crystal  space group  case  method  remark  result
Sr4In2N  I41/amd  -  DFT-r2SCAN  -  density of states within about 0.4 eV of the Fermi level 0.410 states/eV per atom
TiTa2VS8  P2/m  -  r2SCAN+D3(BJ)  -  density of states within about 0.4 eV of the Fermi level 0.412 states/eV per atom; spin polarisation near the Fermi level 32.41 %; shear modulus (Hill average) 33.50 GPa; Young's modulus (Hill average) 80.38 GPa; largest spin moment on one atom 1.590 μB; Poisson's ratio (Hill average) 0.200
TiW2AlC2  P63/mmc  +3% biaxial strain in the (0001) plane  DFT (LDA)  -  density of states within about 0.4 eV of the Fermi level 0.452 states/eV per atom
Zr2V2SSe7  P3m1  -  r2SCAN+D3(BJ)  -  density of states within about 0.4 eV of the Fermi level 0.296 states/eV per atom; spin polarisation near the Fermi level 37.01 %; largest spin moment on one atom 1.313 μB
Ti2Pt2SiGe  P21/m  external pressure of 8 GPa  DFT (LDA)  doubtful: the average over energy may be far from the value at the Fermi level itself, and can even change the other way  density of states within about 0.4 eV of the Fermi level 0.440 states/eV per atom
MoZrSeTe3  P3m1  under +0.75% shear between [11-20] and [0001]  r2SCAN+rVV10  -  density of states within about 0.4 eV of the Fermi level 0.274 states/eV per atom; energy relative to the unstrained cell 0.053 meV/atom; shear stress 0.057 GPa
VSn3Se8  P-3m1  -  vdW-DF-cx  -  density of states within about 0.4 eV of the Fermi level 0.324 states/eV per atom; spin polarisation near the Fermi level 64.60 %; largest spin moment on one atom 1.654 μB
V4SiSe8  F-43m  -  MS2  -  density of states within about 0.4 eV of the Fermi level 0.432 states/eV per atom; spin polarisation near the Fermi level 88.76 %; largest spin moment on one atom 1.947 μB
TaMoN2  Pmm2  Pmm2 order with 33% unlike pairs  DFT-r2SCAN  -  density of states within about 0.4 eV of the Fermi level 0.395 states/eV per atom; energy relative to the Pmm2 order with 17% unlike pairs 0.024 meV/atom
Nb11Ta  Cmmm  -  HSE12s  -  density of states within about 0.4 eV of the Fermi level 1.232 states/eV per atom
MnH2  I4/mmm  at 5 GPa  DFT-PBEsol  not the ground state  density of states within about 0.4 eV of the Fermi level 0.729 states/eV per atom; largest spin moment on one atom 1.980 μB; orbital moment of the most magnetic element 0.013 μB
HT-TiPtGe  Pnma  -2.25% biaxial strain in the (001) plane, other dimensions held  DFT-r2SCAN  doubtful: the average over energy may be far from the value at the Fermi level itself, and can even change the other way  density of states within about 0.4 eV of the Fermi level 0.365 states/eV per atom
BaSrCdLaTe4  P2/m  -  SG4  doubtful: the average over energy may be far from the value at the Fermi level itself, and can even change the other way  density of states within about 0.4 eV of the Fermi level 0.457 states/eV per atom
SnPb8Si3  P3m1  -  DFT-HSE06  -  density of states within about 0.4 eV of the Fermi level 0.413 states/eV per atom
NbW2MoS8  Pmm2  under +2.4% shear between [001] and [100]  GFN1-xTB (tight binding)  -  density of states within about 0.4 eV of the Fermi level 0.390 states/eV per atom; energy relative to the unstrained cell 1.956 meV/atom; shear stress 1.540 GPa
Ti4ZrSe10  P-3m1  -  rev-vdW-DF2  -  density of states within about 0.4 eV of the Fermi level 0.380 states/eV per atom
TaV2Nb2Si10  I4/mmm  at 2.5 GPa  DFT-PBEsol  -  density of states within about 0.4 eV of the Fermi level 0.370 states/eV per atom
MnSn2TaO8  Imm2  -  AM05  -  density of states within about 0.4 eV of the Fermi level 0.160 states/eV per atom; spin polarisation near the Fermi level 68.23 %; largest spin moment on one atom 3.785 μB
CoIn3  P42/mnm  +1.5% axial strain in the [110] direction  DFT-r2SCAN  doubtful: the average over energy may be far from the value at the Fermi level itself, and can even change the other way  density of states within about 0.4 eV of the Fermi level 0.418 states/eV per atom
Fe3RhNi8  C2/m  -  DFT-r2SCAN  -  density of states within about 0.4 eV of the Fermi level 0.587 states/eV per atom; spin polarisation near the Fermi level -48.51 %; largest spin moment on one atom 3.160 μB
CrAu5  C2/m  +2% uniaxial strain along [001], other dimensions held  BEEF-vdW  -  density of states within about 0.4 eV of the Fermi level 0.391 states/eV per atom; largest spin moment on one atom 3.721 μB
YRu3AlSn  P63/mmc  under biaxial strain of +3.6% in the (0001) plane  DFT-r2SCAN  -  density of states within about 0.4 eV of the Fermi level 1.045 states/eV per atom; energy relative to the unstrained cell 34.80 meV/atom; mean in-plane stress, positive in tension 7.907 GPa
Cu2Ge  Pnma  -  DFT-r2SCAN  -  density of states within about 0.4 eV of the Fermi level 0.293 states/eV per atom; energy relative to the Fm-3m structure -41.49 meV/atom
La2Al4Si4ON  P4/mmm  -  DFT-PBEsol  -  density of states within about 0.4 eV of the Fermi level 0.463 states/eV per atom